DFT results

At the DFT-r2SCAN level, Zr2TaGa2 in P4/mbm shows a total magnetic moment per atom of 0.00 μ_B/atom. At the r2SCAN+rVV10 level, C13H11CuN3O5S in P1 shows a total magnetic moment per atom of 0.00 μ_B/atom. At the r2SCAN+rVV10 level, C12H14CoN4O4S2 in P-1 shows a total magnetic moment per atom of 0.08 μ_B/atom. According to r2SCAN+rVV10, Sr2CaZnN in P4/mmm has a total magnetic moment per atom of 0.00 μ_B/atom. According to DFT-r2SCAN, La8CoZn2 in C2/m has a total magnetic moment per atom of 0.00 μ_B/atom. At the DFT-r2SCAN level, VFeGe in C2/m shows a total magnetic moment per atom of 0.00 μ_B/atom. At the r2SCAN+rVV10 level, NiSc3I3 in P21/m shows a total magnetic moment per atom of 0.00 μ_B/atom. At the DFT-r2SCAN level, CdPdRh2O6 in Cmmm shows a total magnetic moment per atom of 0.16 μ_B/atom. At the DFT-r2SCAN level, Hf3Fe4Ge2Si2 in Immm shows a total magnetic moment per atom of 0.00 μ_B/atom. According to DFT-r2SCAN, PuGeF7 in P21 has a total magnetic moment per atom of 0.56 μ_B/atom. According to DFT-r2SCAN, KAg2PtF8 in P-1 has a total magnetic moment per atom of 0.00 μ_B/atom. According to DFT-r2SCAN, EuGdCuS3 in Cmcm has a total magnetic moment per atom of 0.00 μ_B/atom. According to DFT-r2SCAN, FeNi4Cu in Pmmm has a total magnetic moment per atom of 0.91 μ_B/atom. At the DFT-r2SCAN level, Ag2PtO4 in C2/m shows a total magnetic moment per atom of 0.29 μ_B/atom. At the DFT-r2SCAN level, Ti2Ta2Zn in Fmmm shows a total magnetic moment per atom of 0.00 μ_B/atom. According to DFT-r2SCAN, TiCo6Sn6 in P6/mmm has a total magnetic moment per atom of 0.00 μ_B/atom. According to DFT-r2SCAN, Hf2CoIr in P4/mmm has a total magnetic moment per atom of 0.40 μ_B/atom. At the r2SCAN+rVV10 level, neptunium tribromide in P6_3/m shows a total magnetic moment per atom of 0.00 μ_B/atom. At the DFT-r2SCAN level, V3NiP2 in Pm shows a total magnetic moment per atom of 0.00 μ_B/atom. According to DFT-r2SCAN, Ti2AuO in Cmcm has a total magnetic moment per atom of 0.00 μ_B/atom. At the DFT-r2SCAN level, Nb4VMn5 in P4/mmm shows a total magnetic moment per atom of 0.00 μ_B/atom. At the r2SCAN+U level, Yb2CuWO6 in C2/m shows a total magnetic moment per atom of 0.10 μ_B/atom. At the DFT-r2SCAN level, PdPt in Pmmn shows a total magnetic moment per atom of 0.43 μ_B/atom. According to r2SCAN+U+rVV10, Cr(NH3)4ICl2 in C2/m has a total magnetic moment per atom of 0.00 μ_B/atom.